Computed values

[r2SCAN+rVV10] α-cristobalite SiO₂(101) with 4.9 F per nm² and adsorbed ZrCl₄, coverage 0.61 per nm², intact: net Bader charge of the adsorbate = 0.02 e, E_vac(after adsorption) − E_vac(before adsorption) = 0.24 eV
[rev-vdW-DF2] CF₃C(O)₂CHC(CF₃)O adsorbed on the Ru (0001) facet: net Bader charge of the adsorbate = -1.67 e, adsorption-induced work function change at a coverage of one adsorbate per 1.59 nm² = 0.40 eV, highest adsorbate normal-mode frequency (harmonic approximation) = 3050 cm^-1
[rev-vdW-DF2] CO adsorbed on O-precovered Mo(110) with 10.7 O atoms per nm², 1.12 nm² cell (remark: the layer has a lower arrangement that the search missed): net Bader charge of the adsorbate = -0.33 e, ΔWF on adsorption = 0.28 eV, highest adsorbate normal-mode frequency (harmonic approximation) = 1951 cm^-1
[rev-vdW-DF2] CH₂CHO adsorbed on the Ir (111) facet: net Bader charge of the adsorbate = -0.30 e, adsorption-induced work function change at a coverage of one adsorbate per 1.03 nm² = -0.44 eV, highest adsorbate normal-mode frequency (harmonic approximation) = 3100 cm^-1